Q: What does LAK on r²SCAN geometries give for an O atom (bonded to 2 Ga and 2 Zn; 3.58 Å from the defect) at interstitial H (charge +1; as a hydroxyl; nearest metals Zn at 2.4 Å, Ga at 2.5 Å, Ga at 2.5 Å, In at 2.6 Å and In at 3.0 Å) in InGaZnO₄ in a low-density amorphous state at 5.53 g/cm³ (remark: such values missed their lab check; a learned potential made the glass)?
A: The quadrupole coupling C_Q of ¹⁷O is 3.54 MHz.